Calculated properties

When ScRu2RhB2 [Cmmm] is calculated with PBEsol (remark: without LO-TO splitting), the top zone-centre optical mode is 676 1/cm.